{"compound": "rutile (TiO2)", "system": "Co_Ti, charge -1, spin 2, about D2h symmetry, nucleus: Co with 6 O at 1.97 to 2.01 Å, part of the defect and with the most spin", "method": "r²SCAN on HSE06 geometries", "remark": "transition-metal guests' couplings missed their lab check; the ground state is unsure; the orbital term is left out, and may be large; in a test radical the isotropic part was over 25% off the all-electron value", "isotropic hyperfine coupling constant of ⁵⁹Co [MHz]": -138, "anisotropic ⁵⁹Co hyperfine parameter b (A∥ = a + 2b) [MHz]": 41.4}
{"compound": "zinc-blende SiGe", "space_group": "#216", "system": "Co_i, an ordered alloy, charge +1, spin 1, about Td symmetry, nucleus: Co with 4 Si at 2.45 to 2.46 Å and 6 Ge at 2.80 to 2.81 Å, part of the defect and with the most spin", "method": "DD-PBE0 on HSE06 geometries", "remark": "transition-metal guests' couplings missed their lab check; the orbital term is left out, and may be large", "isotropic hyperfine coupling constant of ⁵⁹Co [MHz]": -107, "anisotropic ⁵⁹Co hyperfine parameter b (A∥ = a + 2b) [MHz]": 0.00}